crystal & space group & theory & result \\
\hline
HgGa$_2$Se$_3$ & P2$_1$/m & DFT (r2SCAN) & density 4.98 g/cm³; energy above competing phases 57 meV/atom; cohesive energy 2.81 eV/atom \\
Li$_5$TiAs$_3$ & P2$_1$/c & hybrid DFT (HSE06) & formation energy -0.84 eV/atom \\
BaCuB$_2$O$_5$ & C2 & r²SCAN+U & calculated band gap 2.22 eV \\
GeSb$_4$Se$_7$ & P$\bar{3}$m1 & vdW-DF-cx & volume 25.7 Å³/atom \\
BaPt$_2$As$_2$ & I4/mmm & r²SCAN+DMFT at 600 K with a fixed double counting, paramagnetic & paramagnet's gap by DMFT 0.0 eV; mass enhancement by DMFT 1.03; electronic heat capacity coefficient γ by DMFT, per formula unit 6.1 mJ/(mol K²); largest instantaneous local moment along one axis by DMFT 0.90 μB; paramagnet's largest lasting local moment along one axis by DMFT 0.04 μB \\
CuAsTe & Pnma & r²SCAN+rVV10 & shear modulus 23 GPa; Young's modulus 61 GPa \\
ReAlGe & P4/nmm & evGW0 from r²SCAN & least direct gap by evGW0 1.09 eV \\
(20$\bar{2}$1)-oriented Nb$_4$AlC$_2$ surface & P6$_3$/mmc & DFT (PBEsol) & work function 4.15 eV \\
hexagonal Mn$_3$Ga & - & DFT (r2SCAN) & formation energy -0.15 eV/atom \\
Mn2Fe3Cr(PO4)6 & P1 & hybrid DFT (HSE06) & Young's modulus in HSE06 140 GPa; shear modulus in HSE06 53 GPa; bulk modulus 127.6 GPa \\
SrSi2B2O8 & Pnma & DFT (r2SCAN) & formation energy -3.00 eV/atom \\
Li$_5$Ni$_2$CoMn$_2$O$_{10}$ & P1 & r²SCAN+U & bulk modulus 137 GPa \\